rev-vdW-DF2 run on SnTiS4 (C2/m), sheet, thickness 1 layer finished: density of states within about 0.2 eV of the Fermi level = 0.133 states/eV per atom